We ran DFT-PBE on Li3LaCSe in P3m1 and found that its volume is 16.1 Å³ per atom.
When a neutral Sc-on-Mg antisite in MgSc2S4 in Fd-3m (28-atom cell, from the pure elements) is calculated with DFT-PBEsol, the defect formation energy is -0.37 eV.